H at a subsurface interstitial site of Si-terminated tetragonal MoSi$_{2}$(112) (1.2 H atoms/nm², lowest-energy site 2.15–4.3 Å below the surface) was studied in rev-vdW-DF2, where its height of the hydrogen atom over the uppermost atoms of the pristine surface equals -3.52 angstrom, its closest hydrogen–silicon contact distance equals 1.77 angstrom, its closest hydrogen–molybdenum contact distance equals 1.83 angstrom and its AIM atomic charge q_H equals -0.55 e. interstitially dissolved H in the subsurface region of NiAl(110) terminated by Al and Ni (10.0 H/nm² adlayer (7 per cell), weakest-bound atom placed in its most stable position 2.15 to 4.3 Å beneath the surface, all others adsorbed) was studied in rev-vdW-DF2, where its height of the hydrogen atom over the uppermost atoms of the pristine surface equals -3.13 angstrom, its closest hydrogen–nickel contact distance equals 1.60 angstrom, its distance d_H–H to the nearest neighbouring H of the overlayer equals 4.29 angstrom and its AIM atomic charge q_H equals -0.60 e. Within rev-vdW-DF2, the hydrogen atom adsorbed on the Al/Sc termination of Al$_{3}$Sc(111) (lowest-energy site at a coverage of 1.1 H/nm²) is found to have a height of the hydrogen atom over the uppermost atoms of the pristine surface of 0.76 angstrom, a closest hydrogen–aluminum contact distance of 1.89 angstrom, a closest hydrogen–scandium contact distance of 2.03 angstrom and an AIM atomic charge q_H of -0.86 e. Within rev-vdW-DF2, one hydrogen atom incorporated on the iridium sublattice of IrAl at 0.3 Å below the Al/Ir-terminated (110) face (H sits at the side of the vacancy, whose formation is included) is found to have a height of the hydrogen atom over the uppermost atoms of the pristine surface of 1.03 angstrom, an off-centre displacement of the hydrogen atom of 2.36 angstrom, a closest hydrogen–iridium contact distance of 1.69 angstrom, a closest hydrogen–aluminum contact distance of 2.02 angstrom, an AIM atomic charge q_H of -0.31 e and a largest shift in a host atom's position of 0.15 angstrom. interstitially dissolved hydrogen just under the stepped (321) face of molybdenum (H coverage 14.4 atoms/nm² (8 per cell), most weakly bound atom at its most stable subsurface site within 2.15 Å of the surface, the rest staying adsorbed) was studied in rev-vdW-DF2, where its height of the hydrogen atom over the uppermost atoms of the pristine surface equals -1.33 angstrom, its closest hydrogen–molybdenum contact distance equals 1.81 angstrom, its distance d_H–H to the nearest neighbouring H of the overlayer equals 2.41 angstrom and its AIM atomic charge q_H equals -0.50 e. Within rev-vdW-DF2, an interstitial H atom beneath the NiSi$_{2}$(111) surface with Si termination (H coverage 9.8 atoms/nm² (5 per cell), most weakly bound atom at its most stable subsurface site within 2.58 Å of the surface, the rest staying adsorbed) is found to have a height of the hydrogen atom over the uppermost atoms of the pristine surface of -2.22 angstrom, a closest hydrogen–nickel contact distance of 1.67 angstrom, a closest hydrogen–silicon contact distance of 1.74 angstrom, a distance d_H–H to the nearest neighbouring H of the overlayer of 4.22 angstrom and an AIM atomic charge q_H of -0.43 e. Within rev-vdW-DF2, the H_Al defect in the topmost plane of the Al-terminated (110) surface of Al$_{3}$Ta (H sits at the side of the vacancy, whose formation is included) is found to have a height of the hydrogen atom over the uppermost atoms of the pristine surface of 0.32 angstrom, an off-centre displacement of the hydrogen atom of 1.73 angstrom, a closest hydrogen–aluminum contact distance of 1.79 angstrom, a closest hydrogen–tantalum contact distance of 1.94 angstrom, an AIM atomic charge q_H of -0.64 e and a largest shift in a host atom's position of 0.22 angstrom. subsurface interstitial H under the Sc-terminated ScSi(010) surface (axes c < a < b, 1.7 H atoms/nm², most stable site 2.15 to 4.3 Å deep) was studied in rev-vdW-DF2, where its height of the hydrogen atom over the uppermost atoms of the pristine surface equals -3.82 angstrom, its closest hydrogen–scandium contact distance equals 2.14 angstrom, its closest hydrogen–silicon contact distance equals 2.48 angstrom and its AIM atomic charge q_H equals -0.58 e. H at a subsurface interstitial site of Cu(100) (1.7 hydrogen atoms per nm², in the most stable of the sites lying up to 2.15 Å under the surface) was studied in rev-vdW-DF2, where its height of the hydrogen atom over the uppermost atoms of the pristine surface equals -1.83 angstrom, its closest hydrogen–copper contact distance equals 1.76 angstrom and its AIM atomic charge q_H equals -0.21 e. Within rev-vdW-DF2, H substituting for one Si atom at a depth of 1.5 Å in Si-terminated CoSi$_{2}$(111) (H sits at the side of the vacancy, whose formation is included) (remark: metastable, as the impurity lies lower away from the site) is found to have a height of the hydrogen atom over the uppermost atoms of the pristine surface of -1.02 angstrom, an off-centre displacement of the hydrogen atom of 1.08 angstrom, a closest hydrogen–silicon contact distance of 1.72 angstrom, a closest hydrogen–cobalt contact distance of 1.81 angstrom, an AIM atomic charge q_H of -0.35 e and a largest shift in a host atom's position of 0.16 angstrom. H_Ni in NiSi(111) (Ni/Si-terminated, site depth 0.3 Å) (axes b < a < c, H sits at the side of the vacancy, whose formation is included) was studied in rev-vdW-DF2, where its height of the hydrogen atom over the uppermost atoms of the pristine surface equals 1.21 angstrom, its off-centre displacement of the hydrogen atom equals 2.28 angstrom, its closest hydrogen–silicon contact distance equals 1.51 angstrom, its AIM atomic charge q_H equals -0.58 e and its largest shift in a host atom's position equals 0.35 angstrom. atomic H on the stepped Ir(211) surface (the most weakly bound atom of an adsorbed layer of 9.6 H atoms/nm² (7 per cell), with the others left on the surface, most stable site) was studied in rev-vdW-DF2, where its height of the hydrogen atom over the uppermost atoms of the pristine surface equals 0.31 angstrom, its closest hydrogen–iridium contact distance equals 1.78 angstrom, its distance d_H–H to the nearest neighbouring H of the overlayer equals 2.26 angstrom and its AIM atomic charge q_H equals -0.08 e. Within rev-vdW-DF2, H at a subsurface interstitial site of Ru(0001) (1.7 hydrogen atoms per nm², in the most stable of the sites lying up to 2.15 Å under the surface) is found to have a height of the hydrogen atom over the uppermost atoms of the pristine surface of -0.72 angstrom, a closest hydrogen–ruthenium contact distance of 1.81 angstrom and an AIM atomic charge q_H of -0.17 e. Within rev-vdW-DF2, H_Cu in CuAl$_{2}$(001) (θ phase, Al-terminated, site depth 3.5 Å) (H sits at the side of the vacancy, whose formation is included) is found to have a height of the hydrogen atom over the uppermost atoms of the pristine surface of -2.87 angstrom, an off-centre displacement of the hydrogen atom of 1.12 angstrom, a closest hydrogen–copper contact distance of 1.75 angstrom, a closest hydrogen–aluminum contact distance of 1.86 angstrom, an AIM atomic charge q_H of -0.68 e and a largest shift in a host atom's position of 0.40 angstrom. Within rev-vdW-DF2, subsurface interstitial H under the ferromagnetic Ni(111) surface (2.1 H atoms/nm², most stable site 2.15 to 4.3 Å deep) is found to have a height of the hydrogen atom over the uppermost atoms of the pristine surface of -3.00 angstrom, a closest hydrogen–nickel contact distance of 1.77 angstrom, an AIM atomic charge q_H of -0.17 e and a change in the slab's magnetic moment of -0.6 μB. Within rev-vdW-DF2, the transition state for H penetration into the Pd(111) surface (1.7 H/nm², most stable surface site ↔ most stable subsurface site within the top 2.15 Å) is found to have a height of the hydrogen atom over the uppermost atoms of the pristine surface of -0.30 angstrom, a closest hydrogen–palladium contact distance of 1.72 angstrom and an AIM atomic charge q_H of -0.04 e.